DFT results

| compound | symmetry | system | method | remark | mean electron effective mass [m_e] |
|---|---|---|---|---|---|
| RuPbO3 | P21/m, monoclinic | under 6 GPa | HSE06+D3 | doubtful | 1.06 |
| AlIn4AgSe8 | P-42m, tetragonal | - | r2SCAN | - | 0.16 |
| SnS2 (stannic sulfide) | Fd-3m, cubic | under 1 GPa | HSE06 | - | 0.40 |
| IBr3 | P-1, triclinic | under 2 GPa | r²SCAN+D3(BJ) | doubtful | 0.30 |